Computed values

r2SCAN+SOC gives the point defect Ge_{In} in La6In2NO (Fm-3m) (1/8 substitution) a density of electronic states g(E) within roughly 0.4 eV on either side of the Fermi level of 0.528 states/eV per atom.

HSE predicts that ZrTa2SiC4 (P3m1) has a density of electronic states g(E) within roughly 0.4 eV on either side of the Fermi level of 0.367 states/eV per atom.

r²SCAN gives Y6IrRhO14 (C2) a density of electronic states g(E) within roughly 0.4 eV on either side of the Fermi level of 0.572 states/eV per atom.

GGA-PBEsol predicts that Y5Ge3 (Fmmm) has a density of electronic states g(E) within roughly 0.4 eV on either side of the Fermi level of 1.044 states/eV per atom.

r2SCAN+D3(BJ) gives the point defect Bi_{P} in Rh3P2 (C222) (1/12 substitution) a density of electronic states g(E) within roughly 0.4 eV on either side of the Fermi level of 0.388 states/eV per atom.

r²SCAN predicts that the point defect V_{Ge}⁰ in Y3AgAl3Ge2 (P31m) (27-atom supercell) has a density of electronic states g(E) within roughly 0.4 eV on either side of the Fermi level of 0.413 states/eV per atom.

LDA gives PuCoAl (P-62m) (remark: doubtful) a density of electronic states g(E) within roughly 0.4 eV on either side of the Fermi level of 2.178 states/eV per atom, a spin polarisation of the electronic states near the Fermi level of 65.86 % and a largest atomic spin magnetic moment of 4.396 μB.

GGA-PBEsol gives Ca2Ir2InSn3 (Cm) a density of electronic states g(E) within roughly 0.4 eV on either side of the Fermi level of 0.408 states/eV per atom.

r²SCAN predicts that Ti2TaMo6 (C2/m) has a density of electronic states g(E) within roughly 0.4 eV on either side of the Fermi level of 0.812 states/eV per atom.

HSEsol predicts that the point defect Si_{C} (site 1 of 3) in Hf5TiC3N3 (P3m1) (1/9 substitution) has a density of electronic states g(E) within roughly 0.4 eV on either side of the Fermi level of 0.215 states/eV per atom.

BEEF-vdW gives Ba5LaO6 (C2/m) a density of electronic states g(E) within roughly 0.4 eV on either side of the Fermi level of 0.205 states/eV per atom.

r²SCAN gives a neutral Zn vacancy in Ti2Pt2NiCuZn2 (P-4m2) (32-atom cell) (remark: doubtful) a density of electronic states g(E) within roughly 0.4 eV on either side of the Fermi level of 0.696 states/eV per atom.

HSE gives the point defect Rh_{i}⁰ in RuRhAl12 (Amm2) (28-atom supercell) a density of electronic states g(E) within roughly 0.4 eV on either side of the Fermi level of 0.262 states/eV per atom.

BLYP predicts that Hf5ZrCu10 (I4mm) has a density of electronic states g(E) within roughly 0.4 eV on either side of the Fermi level of 0.586 states/eV per atom.

BLYP predicts that CoNi2Sb (P4/mmm) has a density of electronic states g(E) within roughly 0.4 eV on either side of the Fermi level of 0.879 states/eV per atom.

r²SCAN gives the point defect V_{Ti}⁰ (site 2 of 4) in Ti8Ta2C5 (P-1) (30-atom supercell) a density of electronic states g(E) within roughly 0.4 eV on either side of the Fermi level of 0.616 states/eV per atom.